First-principles data

1. BiAsO$_{3}$ (P2$_{1}$/c, No. 14): HSE06 computed bandgap energy 4.08 eV